First-principles data

Mg2B24C (space group P-4n2), (100) face, top layer Mg2C, then 2 B, from the bulk band edges
functional: HSE06
EA: 1.49 eV

Sr(NO3)2 (space group Pa-3), Y on Sr's site, in equilibrium with the phases into which the crystal would decompose
functional: r²SCAN with HSE06 band edges
formation energy in the +1 charge state with the Fermi level at the valence band maximum: -0.30 eV
formation energy in the 0 charge state with the Fermi level at the valence band maximum: 3.92 eV
formation energy in the -1 charge state with the Fermi level at the valence band maximum: 8.76 eV

Y2ScN3 (space group P-3m1), (10-10) face, top layer YN, then ScN, from the bulk band edges
functional: HSE06
EA: 2.74 eV

CsCl-type RhIn (space group Pm-3m), (110) face, top layer RhIn, then RhIn
functional: r2SCAN
vacuum work function: 4.68 eV

monoclinic HfO2 (space group P21/c), Ca on Hf's site next to interstitial Li
functional: HSE06
remark: the host may rearrange around Ca_Hf–Li_i(+1)
metastable charge-state transition level (+/0) referenced to the VBM: 1.18 eV
metastable charge-state transition level (+/0) under the CBM: 4.50 eV

AgGaSeS (space group I212121), (101) face, top layer Se, then Ga, from the bulk band edges
functional: HSE06
EA: 4.46 eV

NbMn2 Laves phase, dilute-limit Sn incorporation
functional: r2SCAN
remark: it replaces Nb
ΔH_sol at saturation: 0.25 eV
volume change of the host lattice: 2.9 Å³ per solute atom

BaMgO2 (space group P4/nmm), O vacancy, site 2a at 0.75 0.25 0
functional: r²SCAN with HSE06 band edges
remark: further charges may be stable
charge-state transition level (2+/+) referenced to the VBM: 2.92 eV
charge-state transition level (2+/+) under the CBM: 1.27 eV
charge-state transition level (+/0) referenced to the VBM: 3.60 eV
charge-state transition level (+/0) under the CBM: 0.59 eV

AgAlTe2 (space group I-42d), Mn on Al's site, in the growth that favours it most
functional: r²SCAN+rVV10 with HSE06 band edges
remark: further charges may be stable
formation energy in the -2 charge state with the Fermi level at the valence band maximum: 3.94 eV

Y4GeTe4 (space group C2/m), native Y interstitial (Y_i), in the growth that favours it most
functional: r²SCAN+rVV10 with HSE06 band edges
remark: further charges may be stable; Its formation energy is below zero at every Fermi level, so either the crystal takes up this defect in bulk, or a competing phase that would limit it isn't listed
midgap formation energy: -0.83 eV

A15 niobium-germanium, dilute-limit Ti incorporation
functional: r2SCAN
remark: it replaces Ge
ΔH_sol at saturation: -0.47 eV
volume change of the host lattice: 2.5 Å³ per solute atom

Sc6Mg3O (space group R-3m), (0001) surface, ending in half a plane of O over 3 Sc
functional: r2SCAN
out-of-plane displacement of outer oxygen atoms (positive away from the slab centre): -0.44 Å